{"compound": "HfV2O7", "space_group": "Pa-3", "system": "Lu substituting for Hf, 1 in 4", "method": "DFT-PBEsol", "substitution energy [eV]": 2.63}
{"compound": "InFe7N2", "space_group": "Fm-3m", "system": "Ga replacing In, 1 of 4 replaced", "method": "SOGGA", "remark": "doubtful: it includes the strain energy of another functional's geometry", "substitution energy [eV]": -0.86}